Computed values

When a (110)-oriented surface of CaRuY₂ (No. 123) (9.6 Å thick film) is calculated with HISS, the work function is 3.14 eV. We ran TASK on a (001)-oriented surface of RhTi₂ (No. 63) (10.9 Å thick film) and found that its work function is 4.02 eV. When a (110)-oriented film of Al₃Zr₂ (~9 Å slab cut parallel to {210} of the cubic parent structure, with Sn occupying the outermost Al sites) is calculated with LDA, the work function is 3.97 eV. We ran HSE03 on a nanosheet of AsCo₂Te₂ (No. 194) (1-layer-thick film) (remark: doubtful) and found that its work function is 4.98 eV. When the (110) surface of CuIn3 (P21/m) (10.6 Å film) is calculated with optPBE-vdW, the work function is 4.08 eV. We ran HSE06 on a (110)-oriented surface of Ga₄Ir₅Nb (No. 123) (8.3 Å thick film) and found that its work function is 4.92 eV. We ran PBEsol on a (110)-oriented surface of AlPd₄Sc₅ (No. 123) (7.0 Å thick film) and found that its work function is 3.76 eV. We ran PBEsol on the (110) surface of Y5ScAl4 (P4/mmm) (7.5 Å film) and found that its work function is 3.53 eV. We ran PBEsol on a (100)-oriented surface of Ge₂Pd₂Th (No. 139) (8.5 Å thick film) and found that its work function is 4.23 eV. When a (001)-oriented surface of AlFe₆Si₅ (No. 71) (11.7 Å thick film) is calculated with r2SCAN (remark: doubtful: the cells may be in different spin or electronic states, so their differences needn't come from the stated change), the work function is 4.86 eV. When a nanosheet of PtSe₂TaTe₂ (No. 6) (2-layer slab) is calculated with LDA (remark: doubtful), the work function is 4.73 eV. When a (110)-oriented surface of Cu₂MoNi (No. 99) (5.5 Å thick film) is calculated with r2SCAN+rVV10, the work function is 4.53 eV. We ran PBEsol on a (010)-oriented surface of AuLaPdSn₂ (No. 11) (9.2 Å thick film) and found that its work function is 4.15 eV. When a (112̄0)-oriented surface of PPdSr (No. 187) (6.1 Å thick film) is calculated with LDA, the work function is 3.63 eV. When a (101)-oriented surface of Mg₄NiSc₅ (No. 123) (12.6 Å thick film) is calculated with r2SCAN+rVV10, the work function is 3.50 eV. When a (110)-oriented surface of Ta₄TiW₅ (No. 123) (4.5 Å thick film) is calculated with r2SCAN+SOC, the work function is 4.66 eV. When a (010)-oriented surface of Au₉Sn (No. 12) (8.3 Å thick film) is calculated with PBEsol, the work function is 5.00 eV. We ran PBEsol on a (100)-oriented film of CoIr₂Ni (~7 Å thick, outermost Co replaced by Ru) and found that its work function is 5.35 eV. We ran PBEsol on the (100) surface of Ir3RhAl4 (I4/mmm) (10.6 Å film) and found that its work function is 5.08 eV. When a (100)-oriented surface of Au₃InSb₂ (No. 139) (4.0 Å thick film) is calculated with HSE06 (remark: doubtful), the work function is 4.98 eV. We ran PBEsol on a (0001)-oriented film of AgAu₈Zn₆ (roughly 11 angstroms thick, using the ordered phase's crystallographic axes) (remark: doubtful: the k-mesh, or the interpolation on it, may be too coarse) and found that its work function is 4.74 eV. We ran HSE06 on a (110)-oriented surface of manganese aluminum (No. 221) (10.3 Å thick film) and found that its work function is 4.31 eV. When a (110)-oriented surface of Mo₂NbTa (No. 123) (6.8 Å thick film) is calculated with rMS-RPBEl, the work function is 4.49 eV. We ran vdW-DF-cx on a (0001) film of Nb4W3 (about 13 Å thick ({111} on the underlying cubic axes), with V for the outermost W) and found that its work function is 4.12 eV. When the (11-20) surface of Nb4InC2Se (P-6m2) (8.1 Å film) is calculated with HSEsol, the work function is 3.93 eV. We ran PBEsol on the (110) surface of MgScZnIn (F-43m) (7.2 Å film) and found that its work function is 4.12 eV. When a (100)-oriented surface of AsIn₂Sb (No. 129) (5.7 Å thick film) is calculated with mBEEF, the work function is 4.63 eV. We ran HSE06 on a (100)-oriented film of Pd₂SnTi (~8 Å thick ({110} of the parent tetragonal lattice)) and found that its work function is 4.37 eV. We ran vdW-DF-cx on a (001) film of NbV6Mo2 (about 9 Å thick (on the ordered crystal's own axes), with Ta for the outermost V) and found that its work function is 3.25 eV. We ran r2SCAN on a (100)-oriented surface of AuNb₈ (No. 139) (14.5 Å thick film) and found that its work function is 3.78 eV. We ran PBEsol on a (101)-oriented surface of Al₅Co₄Ir (No. 123) (11.2 Å thick film) and found that its work function is 4.17 eV. When a (001)-oriented surface of Mo₃Ta₂ (No. 123) (8.0 Å thick film) is calculated with r2SCAN, the work function is 3.79 eV.